First-principles data

formula & space group & case & theory & remark & result \\
\hline
Ge4Se3S & P-1 & As on Ge's site, an ordered alloy, on the 2i site with 1 S + 2 Se neighbours at a mean 2.53 Å & r²SCAN+rVV10 & - & shortest As–Se bond length, q = -1 2.46 Å; As dopant offset from the lattice site at q = -1 0.95 Å \\
the gas-phase dissociation AlMe2(AsH3) → AlMe(AsH3) + CH3 & - & - & ωB97M-V//ωB97X-D3(BJ) & not checked against measurements & bond dissociation energy at 0 K 1.93 eV \\
ScF3(100) at its fivefold site & - & top Sc atom (originally bonded to 5 F) carrying 3 CH3 (the surface has 3 F fewer), 1.62 nm² cell & r²SCAN+rVV10 & - & Bader charge q of the scandium atom 2.08 e; net Bader charge of all ligands -1.72 e; distance the Sc atom is displaced outwards 0.96 Å; bond length from the Sc atom to its nearest bonded surface atom 2.04 Å; number of unbroken bonds between the Sc atom and the surface 3 \\
gaseous PtF⁻ & - & singlet, anion of: platinum monofluoride & r²SCAN-D4//ωB97X-D3(BJ) & - & singlet–triplet splitting ΔE$_{ST}$ (triplet minus singlet, no ZPE) 0.28 eV \\
Si–N bond cleavage in Si(OH)$_{3}$-NHSiF$_{3}$ (silicon nitride cluster model) via acid hydrolysis with aqueous H$_{3}$O⁺ & - & 3 extra explicit H2O, [etchant] = 1 M, associative pathway & r²SCAN-D4/SMD//B3LYP-D4 & this method missed its lab check; probably too high, as the hydronium must stay beside the bond; ωB97M-V's Si-N barriers are far below those from measured etch rates & ΔG‡(25 °C, largest rise from reactants or any earlier minimum) 77.6 kJ/mol; log10 of the Eyring rate constant per bond (s⁻¹) at 25 °C and 1 M etchant -0.8 \\
rutile SnO2 & P42/mnm & Al on Sn's site, in its lowest form at each charge & HSEsol & not checked against measurements & acceptor ionization energy (0/-) 0.67 eV; pressure coefficient of the (0/-1) charge transition level with respect to the valence band edge -3 meV/GPa; rate of change with pressure of E$_{C}$ − E$_{T}$ for the (0/-1) level 56 meV/GPa \\
amorphous SiO$_{2}$ with 4.1 OH/nm² & - & reaction O-H* + MoOF4 → O-MoOF3* + HF at a full inhibitor layer of (dimethylamino)trimethylsilane (bound by SiMe3(NMe2) + H* → SiC3H9* + C2H7N; 2.8 per nm²), less one molecule per cell,, 1.45 nm² supercell & HSE06-D3(BJ)//r²SCAN+rVV10 & not checked against measurements; one patch of a glass that a learned potential made; the slab has a lower form & apparent barrier (transition state vs. separated reactants) 0.22 eV; activation barrier from the adsorbed state 1.01 eV; change in transition-state energy due to the inhibitor (inhibited − uninhibited, most favorable site on each) 0.73 eV; final-state energy with products adsorbed, relative to reactants at infinite separation -0.57 eV; overall reaction energy, separated reactants to separated products 0.01 eV \\
HfZrO4 & Pc & Ti on Hf's site next to interstitial H, an ordered alloy, in its lowest form at each charge & DD-r²SCAN & the supercell may bias an open shell's anisotropy; not checked against measurements & formation energy sensitivity to equibiaxial tensile strain in the (001) plane for the defect with charge 0, ∂E$_{form}$/∂ε 28 meV/%; strain coefficient of the formation energy for uniaxial stress along [100], tension positive, charge state q = 0 8 meV/% \\
borophosphosilicate glass with three B and two P to 14 Si (modelled as Si28B6P4O75) & - & reaction P=O + NH3 → P(NH2)-OH of one molecule with one P=O bond, at one 1.46 Å bond picked for a low product, with the attacked P bonded to 4 O, and the double bond's O to 1 P & r²SCAN on r²SCAN+rVV10 geometries & barely checked against measurements; the glass is a bond-switching model; other bonds change too; probably about 0.2 eV too low, to judge by coupled cluster on molecules; includes the molecule's move from another atom, where it may react more easily & activation energy relative to the molecule's lowest-energy state next to the bond 3.45 eV \\
(CH$_{3}$)$_{3}$CN on Mo(110) & - & surface cell area 1.75 nm² & RPBE//rev-vdW-DF2 & not checked against measurements & mean formation energy per adsorbate at 0.6 per nm², referenced to CH$_{4}$(g), NH$_{3}$(g) and H$_{2}$(g) 2.53 eV; mean formation energy per adsorbate at 1.1 per nm², referenced to CH$_{4}$(g), NH$_{3}$(g) and H$_{2}$(g) 2.52 eV; mean formation energy per adsorbate at 1.7 per nm², referenced to CH$_{4}$(g), NH$_{3}$(g) and H$_{2}$(g) 2.54 eV; mean formation energy per adsorbate at 2.3 per nm², referenced to CH$_{4}$(g), NH$_{3}$(g) and H$_{2}$(g) 2.55 eV; mean formation energy per adsorbate at 2.9 per nm², referenced to CH$_{4}$(g), NH$_{3}$(g) and H$_{2}$(g) 2.80 eV; mean formation energy per adsorbate at 3.4 per nm², referenced to CH$_{4}$(g), NH$_{3}$(g) and H$_{2}$(g) 3.15 eV \\
SiO$_{2}$ on (001) silicon (model 3) & - & added F atom (bonded to 1 Si at 1.58 Å; 4.1 Å into the amorphous SiO2 from the interface) at a Si dangling bond (backed by three O) with added F (charge 0; 3.9 Å into the amorphous SiO2 from the interface) in a stack & r²SCAN ΔSCF on HSE06 geometries & atoms' shifts narrowly missed their lab check; one small model of the interface & F 1s binding energy relative to the Si valence band maximum, calibrated to one experimental peak 686.73 eV \\
gaseous ZrFCl & - & name: chlorofluorozirconium & B2GP-PLYP-D3(BJ)//ωB97X-D3(BJ) & not checked against measurements; a ground state's spin is unsure & electron affinity (adiabatic) 1.30 eV; vertical detachment energy of the anion 1.37 eV \\
star-C4 adsorbed on Si-terminated NiSi2(111) & - & star-C4: three bare carbon atoms around a fourth & rev-vdW-DF2 & the surface itself rearranges & shortest C–Si bond length between adsorbate and surface 1.83 Å; shortest C–Ni bond length between adsorbate and surface 2.01 Å; maximum C–C bond distance in the adsorbate 1.46 Å \\
180° ferroelectric domain wall parallel to (010) in the polar orthorhombic (Pca2_1) phase of Zr$_{0.75}$Hf$_{0.25}$O$_{2}$ & - & with the tetragonal pattern kept and the polar layers in register, cations ordered with one Hf in each 12-atom cell & HSE06 on r²SCAN+rVV10 geometries & not checked against measurements & domain wall energy per unit area 303.8 mJ/m²; energy barrier for collective wall migration by one step (O remains in its cation tetrahedron) 26.5 mJ/m² \\
bare Co(0001) slab & - & HfCl4 adsorbed on a full inhibitor layer of aniline (bound by aniline → C6H6N* + ½ H2; 2.0 per nm²), less one molecule per cell,, 1.47 nm² supercell & r²SCAN+rVV10 & not checked against measurements & energy change on adsorption of the intact molecule (negative if bound) -2.54 eV \\
substrate-free HfO$_{2}$ film with a thickness of 3 cation layers, cut parallel to the (101) plane of the polar Pca21 crystal & - & bulk polarization along c, pristine surfaces, named by the polarization of the unrelaxed slab & r²SCAN+rVV10 & not checked against measurements; the film left that phase as it relaxed, and what it became depends on the search & mean M–(μ_2-O) bond distance on the face with positive bound charge 1.99 Å; mean Bader charge of 2-coordinate oxygen at the positively polarised face -1.24 e; mean M–(μ_3-O) bond distance on the face with positive bound charge 2.13 Å; mean Bader charge of 3-coordinate oxygen at the positively polarised face -1.31 e \\